Calculated properties

monoclinic HfO2 in P21/c, interstitial Cu, net spin 1 μB at charge 0 and 0 μB at charge -1 / r²SCAN + one-dimensional multiphonon theory with HSE06 coupling (remark: one charge is never the lowest (negative U); such values missed their lab check badly, and real capture can be far faster) / σn (direct multiphonon, 300 K, q = 0) 2.1e-14 cm²